First-principles data

Compound, Space group, Case, experiment, Functional, Remark, Surface energy γ [J/m²]
Ta2NbC3, P-3m1, "(10-10) surface, 10.9 Å film", -, SevenNet-0 (machine-learned potential), -, 3.1
InGa2As3, Imm2, "(100) facet, 6.1-Å-thick slab", -, SevenNet-0 (machine-learned potential), -, 0.5
GaAl2PAs2, P3m1, "(11-20) facet, 7.9-Å-thick slab", -, r2SCAN meta-GGA, doubtful: it includes the strain energy of another functional's geometry, 0.8
ZnGeN2, P3m1, "(11-20) surface, 7.9 Å film", -, DFT (PBE), doubtful: it includes the strain energy of another functional's geometry, 1.1
GaAl2SbAs2, I-4m2, "(100) facet, 6.3-Å-thick slab", -, r2SCAN meta-GGA, -, 0.8
Hf3TiN2, Amm2, "(010) surface, 3.7 Å film", -, PET-OMat-S (machine-learned potential), -, 2.2
hcp Ir, P63/mmc, "(11-20) surface, 6.9 Å film", -, SevenNet-l3i5 (machine-learned potential), -, 2.4
ordered Hf0.8Zr0.2C, C2/m, "(100) facet, 18.9-Å-thick slab", -, DFT (PBEsol), -, 4.2
NaPd3, I4/mmm, "(100) surface, 3.9 Å film", -, PET-OMat-S (machine-learned potential), -, 0.6
In2GaAlP4, P3m1, "(11-20) surface, 4.0 Å film", -, DFT (PBE), -, 0.5
HgSiN2, P3m1, "(11-20) facet, 9.4-Å-thick slab", -, r2SCAN meta-GGA, doubtful: it includes the strain energy of another functional's geometry, -1.0
Lu2Pd2In, P4/mbm, "(100) facet, 7.5-Å-thick slab", -, optB86b-vdW, doubtful: it includes the strain energy of another functional's geometry, 1.5
CoPtNi, I4mm, "(110) facet, 3.7-Å-thick slab", -, PET-OMat-S (machine-learned potential), -, 2.2
LiMg2Ag, Fm-3m, "(110) facet, 4.7-Å-thick slab", -, r2SCAN+rVV10, doubtful: it includes the strain energy of another functional's geometry, 0.9
MgHfTiO5, C2/m, "(001) surface, 10.1 Å film", -, SevenNet-l3i5+D3(BJ) (machine-learned potential), -, 1.8
GaAlN2, P3m1, "(11-20) surface, 9.5 Å film", -, PET-MAD-S 1.6 (machine-learned potential), -, 2.2
anatase HfO2, -, "(001) facet, 5.3-Å-thick slab", -, DFT (PBE), -, 1.2
hcp Rh, P6_3/mmc, "(10-11) facet, 12.3-Å-thick slab", -, MEAM (force field), -, 2.7
Ga3PAs2, Imm2, "(010) facet, 18.0-Å-thick slab", -, r2SCAN meta-GGA, doubtful: it includes the strain energy of another functional's geometry, 0.7
NbVC, P3m1, "(11-20) facet, 7.5-Å-thick slab", -, WC, doubtful: it includes the strain energy of another functional's geometry, 3.4
La3ScIn2, P-3m1, "(10-10) surface, 4.8 Å film", -, DFT (PBE), -, 0.9
Nb, -, "(110) facet, 18.7-Å-thick slab", "Nb (Im-3m): mean surface energy 2.1 J/m² (high temperature, near melting point)", PW91, doubtful: it includes the strain energy of another functional's geometry, 2.0
TiNbSi4, F222, "(110) facet, 4.1-Å-thick slab", -, DFT (PBEsol), -, 2.2
Cu2Al3, I4/mmm, "(101) facet, 5.4-Å-thick slab", -, DFT (PBEsol), -, 1.3
ordered Cd0.8Hg0.2Te, R3m, "(11-20) facet, 9.2-Å-thick slab", -, DFT (PBEsol), -, 0.2
AlTaO4, Pbcn, "(010) facet, 5.6-Å-thick slab", -, DFT (PBEsol), -, 0.9
AgCuS, Cmcm, "(100) surface, 3.9 Å film", -, DFT-LDA, doubtful: it includes the strain energy of another functional's geometry, 0.5
Y2Ni2Ge, Immm, "(100) facet, 8.2-Å-thick slab", -, r2SCAN meta-GGA, -, 1.4
B33 ZrNi, -, "(010) facet, 4.9-Å-thick slab", -, EAM (force field), -, 2.0
LiAgF2, Pmn2_1, "(100) facet, 7.8-Å-thick slab", -, DFT (PBE), -, 0.3
Hg2Zn3S5, R3m, "(11-20) surface, 3.9 Å film", -, DFT (PBEsol), -, 0.3
GaAlNAs, P3m1, "(11-20) facet, 5.3-Å-thick slab", -, DFT (PBEsol), -, 0.5